Q: What does MACE-MPA-0 (machine-learned potential) give for MgFeC$_2$O$_6$ (R$\bar{3}$)?
A: The lowest zone-centre optic mode frequency (negative when imaginary) is 163.6 cm^-1.